Calculated properties

1. cubic perovskite BZO: PBEsol static dielectric constant 74.1 [experiment: static permittivity 43 (cubic perovskite)]
2. Cu2CdSiO4 in No. 12, cell parameters taken from Cu2ZnSiO4: PBEsol static dielectric constant 10.2
3. Rb2BaSnI6 in No. 146: PBEsol static dielectric constant 9.6
4. Na7NbO6 in No. 146: PBEsol static dielectric constant 13.7